[DFT (r2SCAN)] NbZnF6 (P312): separation of the two highest valence bands in the VBM spin channel = 0.00 eV
[r2SCAN+U] TiTaV2O6 (P1): separation of the two highest valence bands in the VBM spin channel = 0.10 eV
[r2SCAN+U] NiAgBaF6 (C2): separation of the two highest valence bands in the VBM spin channel = 0.21 eV
[DFT (r2SCAN)] RhGdLiSb (F-43m): separation of the two highest valence bands in the VBM spin channel = 0.00 eV
[DFT (r2SCAN)] Cu3P4O14 (P-1): separation of the two highest valence bands in the VBM spin channel = 0.38 eV
[r2SCAN+U] WHfO4 (Cmmm): separation of the two highest valence bands in the VBM spin channel = 1.07 eV
[r2SCAN+U] bismuth ferrite (R-3c): separation of the two highest valence bands in the VBM spin channel = 0.05 eV
[DFT (r2SCAN)] AlRhFeHf (F-43m): separation of the two highest valence bands in the VBM spin channel = 0.00 eV
[r2SCAN+rVV10] AlInMnTe4 (I-4): separation of the two highest valence bands in the VBM spin channel = 0.06 eV
[r2SCAN+U] Ba2UZrO6 (C2/m): separation of the two highest valence bands in the VBM spin channel = 0.35 eV
[r2SCAN+rVV10] Y3CeK4Te8 (R-3m): separation of the two highest valence bands in the VBM spin channel = 0.74 eV, energy distance to the opposite-spin VBM = 0.71 eV
[r2SCAN+U] SnGeVO6 (P42nm): separation of the two highest valence bands in the VBM spin channel = 0.26 eV